Calculated properties

transition-state theory on RPBE//r2SCAN+rVV10 predicts that the reaction CoCp(CO)2 → Co(C5H5)(CO)* + CO (neutral ligand's displacement) on hydroxylated α-Al2O3(0001), with 15.3 bridging OH per nm² (1.37 nm² cell) (remark: not checked against measurements; a spin crossing wasn't calculated; a structure isn't fully relaxed; its electronic state is in doubt) has a common logarithm of the barrier-crossing frequency per free site, in s⁻¹, from the gas at 1 Torr and 100 °C of -31.1, a common logarithm of the barrier-crossing frequency per free site, in s⁻¹, from the gas at 1 Torr and 200 °C of -24.3, a common logarithm of the barrier-crossing frequency per free site, in s⁻¹, from the gas at 1 Torr and 300 °C of -19.8 and a common logarithm of the barrier-crossing frequency per free site, in s⁻¹, from the gas at 1 Torr and 400 °C of -16.7.